DFT results

DFT-PBEsol run on Sc2S3 (Fddd), (001)-oriented surface, 21.8 Å thick layer finished: surface energy per unit area = 0.59 J/m2
WC run on Ti2MnIn (P4/mmm), (110)-oriented surface, 4.3 Å thick layer (remark: doubtful: it includes the strain energy of another functional's geometry) finished: surface energy per unit area = 1.89 J/m2
DFT-HSE06 run on AgHg2InS4 (Cm), (010)-oriented surface, 8.2 Å thick layer (remark: doubtful: it includes the strain energy of another functional's geometry) finished: surface energy per unit area = 0.23 J/m2
DFT-PBEsol run on SrSn2Te3 (Immm), (100)-oriented surface, 9.1 Å thick layer finished: surface energy per unit area = 0.32 J/m2
DFT-HSE06 run on pyrite-type PtO2, (001)-oriented surface, 7.4 Å thick layer (remark: doubtful: it includes the strain energy of another functional's geometry) finished: surface energy per unit area = 2.10 J/m2
r²SCAN+D3(BJ) run on Cu8In (I4/mmm), (100)-oriented surface, 7.8 Å thick layer finished: surface energy per unit area = 2.08 J/m2
PET-OMat-S (machine-learned potential) run on Sc2Ni6Si (P-3m1), (0001)-oriented surface, 15.9 Å thick layer finished: surface energy per unit area = 1.53 J/m2
rMS-RPBEl run on YAuCuIn (F-43m), (110)-oriented surface, 9.5 Å thick layer (remark: doubtful: it includes the strain energy of another functional's geometry) finished: surface energy per unit area = 1.04 J/m2